Simulation summary

O vacancy near the interface of an amorphous Al2O3 layer on a WSe2 monolayer, 4.1 Å deep in the a-Al2O3 layer measured from interface 1, bonded to 4 Al by TASK (remark: one site in one model; shallow levels aren't counted; includes a wider rearrangement of the stack; a lower structure may be missing) -> charge state stable throughout the bandgap of single-layer WSe2 2 e
a-HfO2/1L-WSe2 heterostructure, Hf atom (bonded to 6 O at 2.01 to 2.18 Å; 2.2 Å from the defect's centre; 6.0 Å into the amorphous HfO2 from the interface) at an O vacancy (charge +2; 6.4 Å into the amorphous HfO2 from the interface) in a stack by r2SCAN ΔSCF on HSE06+D3(BJ) geometries (remark: atoms' shifts narrowly missed their lab check; one small model of the interface; includes a wider rearrangement of the stack; an unsure alignment; atoms move off their sites; the defect has rebonded away from its first site; the frozen core made Hf's shifts 21% too large in test molecules) -> Hf 4f core-level shift relative to the same atom in the defect-free structure 0.39 eV